Formula & Symmetry & Functional & g(E$_{F}$) [per eV per atom] \\
\hline
Ta$_{2}$AuS$_{6}$ & C2/m & r2SCAN+rVV10 & 0.24 \\